Within transition-state theory on optB88-vdW//r2SCAN+rVV10, the reaction OH* + FC6H4NH2 → C6H5FN* + H2O on SiOCH model surface of methylated a-SiO2 (2.8 Si-CH3/nm², 1.4 OH/nm²) (10 Pa gas pressure, 1.45 nm² cell) (remark: not checked against measurements; one patch of a glass that a learned potential made; the slab may have a lower form; with estimated vibrations) is found to have an Arrhenius activation energy for desorption of the gaseous product at 250 °C of 0.40 eV and a log10(k_des/s⁻¹) of the gaseous product at 250 °C of 12.6.

Within transition-state theory on rev-vdW-DF2//r2SCAN+rVV10, the reaction O-H* + Ru(EtCp)(NC4H4) → O-Ru(EtCp)* + pyrrole (Ru(EtCp)(NC4H4) = (ethylcyclopentadienyl)(pyrrolyl)ruthenium) on amorphous Ta2O5 with 4.7 OH/nm² (10 Pa gas pressure, 1.27 nm² cell) (remark: not checked against measurements; one patch of a glass that a learned potential made; the slab has a lower form) is found to have an Arrhenius activation energy for desorption of the gaseous product at 250 °C of 0.90 eV and a log10(k_des/s⁻¹) of the gaseous product at 250 °C of 8.7.

The reaction C2H5S* + H2 → EtSH + H* at a full inhibitor layer of ethanethiol (bound by EtSH → C2H5S* + ½ H2; 6.1 per nm²) on pristine Cu(111) (10 Pa gas pressure, 1.48 nm² cell) was studied in transition-state theory on rev-vdW-DF2//r2SCAN+rVV10 (remark: r2SCAN+rVV10 missed its lab check on layers' densities and losses), where its Arrhenius activation energy for desorption of the gaseous product at 250 °C equals 0.48 eV and its log10(k_des/s⁻¹) of the gaseous product at 250 °C equals 12.1.

The reaction O-H* + Hf(NMe2)4 → O-Hf(NMe2)3* + HNMe2 (Hf(NMe2)4 = tetrakis(dimethylamido)hafnium) on amorphous HfO2 with 6.7 OH/nm² (10 Pa gas pressure, 1.19 nm² cell) was studied in transition-state theory on rev-vdW-DF2//r2SCAN+rVV10 (remark: not checked against measurements; one patch of a glass that a learned potential made; with estimated vibrations), where its Arrhenius activation energy for desorption of the gaseous product at 250 °C equals 0.73 eV and its log10(k_des/s⁻¹) of the gaseous product at 250 °C equals 12.2.

Within transition-state theory on rev-vdW-DF2//r2SCAN+rVV10, the reaction OH* + AcOH → OAc* + H2O (AcOH = acetic acid) on amorphous MoO3 with 4.1 OH per nm² (a model of molybdenum's native oxide) (1.46 nm² cell, gas at 10 Pa) (remark: not checked against measurements; one patch of a glass that a learned potential made) is found to have an Arrhenius activation energy for desorption of the gaseous product at 250 °C of 0.42 eV and a log10(k_des/s⁻¹) of the gaseous product at 250 °C of 12.5.

The reaction [C6H4N3]* + HfCl4 → Cl* + [C6H4N3]HfCl3 at a full inhibitor layer of benzotriazole (bound by benzotriazole + NH2* → C6H4N3* + NH3; 3.4 per nm²), less one molecule per cell, on amorphous Si3N4 film surface with NH2 and NH site densities of 4.3 and 4.3 nm⁻², respectively (10 Pa gas pressure, 1.16 nm² cell) was studied in transition-state theory on r2SCAN+rVV10 (remark: not checked against measurements; its edge-sharing tetrahedra may be unusually reactive; one patch of a glass that a learned potential made; the slab has a lower form; with estimated vibrations), where its Arrhenius activation energy for desorption of the gaseous product at 250 °C equals 1.14 eV, its log10 of the prefactor of desorption of the gaseous product in s⁻¹ at 250 °C equals 20.4 and its log10(k_des/s⁻¹) of the gaseous product at 250 °C equals 9.4.

The reaction C2H5O* + H2 → EtOH + H* at a full inhibitor layer of ethanol (bound by EtOH → C2H5O* + ½ H2; 5.7 per nm²) on pristine Ru(0001) (10 Pa gas pressure, 1.57 nm² cell) was studied in transition-state theory on r2SCAN+rVV10 (remark: this method missed its lab check on layers' densities and losses), where its Arrhenius activation energy for desorption of the gaseous product at 250 °C equals 0.74 eV, its log10 of the prefactor of desorption of the gaseous product in s⁻¹ at 250 °C equals 17.5 and its log10(k_des/s⁻¹) of the gaseous product at 250 °C equals 10.4.

The reaction O-H* + Mo(NMe2)4 → O-Mo(NMe2)3* + HNMe2 (Mo(NMe2)4 = tetrakis(dimethylamido)molybdenum) on amorphous TiO2 with 4.1 OH per nm² (1.46 nm² cell, gas at 10 Pa) was studied in transition-state theory on rev-vdW-DF2//r2SCAN+rVV10 (remark: not checked against measurements; one patch of a glass that a learned potential made), where its Arrhenius activation energy for desorption of the gaseous product at 250 °C equals 0.69 eV and its log10(k_des/s⁻¹) of the gaseous product at 250 °C equals 11.8.

The reaction N-H* + MoO2Br2 → N-MoO2Br* + HBr on AlN(0001), with NH2 on three in four of the top Al atoms and NH3 on the rest (1.00 nm² cell, gas at 10 Pa) was studied in transition-state theory on HSE06-D3(BJ)//r2SCAN+rVV10 (remark: not checked against measurements; the adsorbed by-product has given its proton to another atom; the polar slab has an unscreened field), where its Arrhenius activation energy for desorption of the gaseous product at 250 °C equals 0.58 eV and its log10(k_des/s⁻¹) of the gaseous product at 250 °C equals 10.2.

The reaction [C2H3O2]* + Ru(tmm)(CO)3 → [C2H3O2]Ru(tmm)(CO)2* + CO (Ru(tmm)(CO)3 = tricarbonyl(trimethylenemethane)ruthenium) at a full inhibitor layer of acetic acid (bound by AcOH + OH* → C2H3O2* + H2O; 5.4 per nm²), less one molecule per cell, on amorphous Al2O3 with 7.2 OH per nm² (1.11 nm² cell, gas at 10 Pa) was studied in transition-state theory on r2SCAN+rVV10 (remark: not checked against measurements; one patch of a glass that a learned potential made; the reference layer relaxed to a lower form; the slab has a lower form; with estimated vibrations), where its Arrhenius activation energy for desorption of the gaseous product at 250 °C equals 0.25 eV, its log10 of the prefactor of desorption of the gaseous product in s⁻¹ at 250 °C equals 15.1 and its log10(k_des/s⁻¹) of the gaseous product at 250 °C equals 12.7.